At the r2SCAN ΔSCF on r2SCAN+rVV10 geometries level, an F atom (bonded to Mo, and to Al of the surface) of intact adsorbed MoF6 on amorphous Al2O3 with a surface fluorine density of 7.2 nm⁻² (adsorbed at an areal density of 0.90/nm²) (remark: its lab check passed, but had no case like this; one small patch, and a learned potential made the glass; the surface is metastable, as it has a lower form; at best metastable, as a reacted form is lower; less sure, as electrons probably drifted into a level that the hole pulls down) shows a F 1s binding energy (referenced to the vacuum level of the adsorbate-free surface, calibrated to one measured line) of 693.84 eV.
At the DFT (r2SCAN) level, Ge on Si's site next to N on Si's site in diamond cubic Si [Fd-3m] (in its lowest form at each charge) shows an algebraically smallest eigenvalue of P_ij, the elastic dipole tensor, in the -1 charge state with E_F at the valence-band edge (positive if the crystal expands) of -18.8 eV, an elastic dipole P_mid (intermediate eigenvalue, positive for outward expansion of the crystal), charge -1, E_F = VBM of -18.8 eV and a largest eigenvalue of the defect force-dipole tensor at charge -1, with the Fermi level at the valence band edge (positive when the defect expands the lattice) of 1.9 eV.